compound & system & functional & remark & result \\
\hline
amorphous In-Ga oxide (In:Ga = 1:2) & Ga atom (bonded to 4 O; 3.77 Å from the defect) at interstitial H (charge +1; as a hydroxyl; nearest metals Ga at 2.5 Å, Ga at 2.5 Å, Ga at 2.7 Å, Ga at 3.3 Å and Ga at 3.5 Å) & LAK on r²SCAN geometries & such values missed their lab check; a learned potential made the glass & ⁷¹Ga C_Q -12.0 MHz \\
amorphous SiO$_2$ with 4.1 OH per 100 Å² of surface & inhibitor layer of dichlorodimethylsilane (bound by SiMe2Cl2 + H* → SiC2H6Cl* + HCl), simulation cell cross-section 1.45 nm² & ωB97M-V//r²SCAN+rVV10 & r2SCAN+rVV10 missed its lab check on layers' densities and losses; one patch of a glass that a learned potential made; the slab has a lower form; this layer may not form & saturation coverage, until sites run out or further molecules gain over 0.7 eV less than the first 3.4 molecules per nm² \\
amorphous multicomponent oxide with In, Ga and Zn cations in a mole ratio of 2:1:1 & Ga atom (bonded to 5 O at 1.84 to 2.23 Å), no defects, quench #1 & r²SCAN & such values missed their lab check; a learned potential made the glass; the sign means little, as η is near 1 & ⁷¹Ga C_Q -25.6 MHz; quadrupole asymmetry parameter η 0.90 \\
bare Cu(100) & etch step HCl(g) → Cl (on 4 Cu) + H (on 2 Cu) (HCl breaking its H-Cl bond), 1.01 nm² cell & r²SCAN+rVV10 & not checked against measurements & E$_{ads}$ before reaction (negative = bound) -0.30 eV; reaction energy with the separated reactants as the zero of energy -1.82 eV \\
free pair of neutral helium and bismuth atoms & lowest-energy state found, classical scattering from the repulsive branch, He incident on Bi at rest, as a function of laboratory energy & scalar-relativistic r²SCAN & not checked against measurements & nuclear stopping cross-section ε$_n$ at an incident energy of 102 eV 7.61 eV Å²; nuclear stopping cross-section ε$_n$ at an incident energy of 306 eV 11.6 eV Å²; nuclear stopping cross-section ε$_n$ at an incident energy of 1019 eV 16.4 eV Å²; nuclear stopping cross-section ε$_n$ at an incident energy of 3057 eV 19.4 eV Å² \\
SiCl4 adsorbed on bare bixbyite Y2O3(111) & coverage 0.52 per nm², intact & r²SCAN+rVV10 & not checked against measurements; at best metastable, as a reacted form is lower in r2SCAN+rVV10 & adsorption energy (negative if bound) -0.77 eV \\
iPrOH adsorbed on bare cubic TaN(100), distorted & undissociated, 0.65 molecules/nm² & rev-vdW-DF2 & the thin slab distorts; the surface is metastable, as it has a lower form & shortest bond length between an O atom of the adsorbate and an Ta atom of the surface 2.23 Å \\
an extra Cu atom in borophosphosilicate glass with three B and two P to 14 Si & mean over cells' lowest sites & HSE06 on r²SCAN geometries & not checked against measurements; the glass is a bond-switching model & (2+/+) charge transition level above the VBM 1.04 eV; (+/-) charge transition level above the VBM 4.82 eV \\
alpha-GaN & antisite gallium on the nitrogen sublattice, charge +1, spin 3/2, about C3v symmetry, nucleus: Ga with 4 N at 1.92 to 1.96 Å, 4.94 Å from the atom with the most spin, mean of 3 alike & r²SCAN on HSE06 geometries & - & ⁶⁹Ga quadrupole coupling constant -10.6 MHz; integrated spin magnetization in the atom's Voronoi volume 0.008 electrons \\
L10 CdPd & - & RPBE & not checked against measurements & Sharvin conductance per unit area through the (001) plane 0.776 ×10¹⁵ S/m²; Sharvin conductance per unit area through the (100) plane 0.585 ×10¹⁵ S/m²; Sharvin conductance per unit area through the (110) plane 0.497 ×10¹⁵ S/m²; Sharvin conductance per unit area through the (101) plane 0.610 ×10¹⁵ S/m²; Sharvin conductance per unit area through the (111) plane 0.588 ×10¹⁵ S/m²; ballistic conductance per area, mean over all planes 0.609 ×10¹⁵ S/m² \\
isolated slab with 5 metal-atom layers built from bulk ferroelectric Pca21 HfO$_2$ in the (011) orientation & polar axis [001], no adsorbates & one-shot HSE06 on r²SCAN+rVV10 orbitals and geometries & not checked against measurements; the k-mesh can miss a band edge & ionization potential of the positively poled surface 5.42 eV; IP (P⁻ surface) 6.97 eV; E$_{vac}$ − E$_{CBM}$ at the positive polar face 1.46 eV; electron affinity (EA) on the face with negative polarisation charge 3.01 eV; calculated VBM–CBM gap (counting any surface states) 4.0 eV \\
gaseous RuHCl3 & name: trichlorohydridoruthenium & CCSD(T)//ωB97X-D3(BJ) & not checked against measurements; a ground state's spin is unsure & vertical ionization energy 9.49 eV; adiabatic ionisation potential (AIP) for forming the rearranged cation 9.57 eV; AEA 3.35 eV; vertical detachment energy of the anion 3.61 eV \\
W at the (10-11)[1-210] symmetric tilt grain boundary in hcp Ru & substituting for Ru, 1.52 solute atoms per nm² & PBEsol + Landauer transport & the same calculation in r2SCAN missed its lab check on pure metals' clean boundaries; may not be converged & solute-induced increase in specific grain boundary resistance 0.040 fΩ m²; Sharvin-corrected specific resistance 0.324 fΩ m²; R̄ 34.4 %; specific Landauer conductance (per unit area) 1.061 ×10¹⁵ S/m² \\
the transition state for diffusion of N into the Al-terminated θ-CuAl2(001) surface & 1.4 N atoms/nm², between its most stable site on the surface and that up to 2.15 Å deep & rev-vdW-DF2 & - & N z-coordinate relative to the top atoms of the clean slab (positive towards vacuum) -0.80 Å; r(N–nearest Al) 1.84 Å; r(N–nearest Cu) 2.15 Å; QTAIM charge of N -2.20 e \\
substitutional rhodium on an copper site in a-Cu$_{50}$Ta$_{50}$ & averaged over sites & RPBE on r²SCAN geometries & not checked against measurements; a learned potential made the glass; only 2 sites gave a value & substitutional energy with respect to bulk rhodium and bulk copper -1.07 eV \\
GaP(001)-2×2:H & reaction GaCH3(g) + H* → GaH(CH3)* (insertion in a surface bond) at a surface P atom, 1.18 nm² periodic cell with one H atom on every dimer & r²SCAN+rVV10 & - & Ga-P bond length of the newly formed bond in the product 2.44 Å; Ga-H bond length of the newly formed bond in the product 1.55 Å \\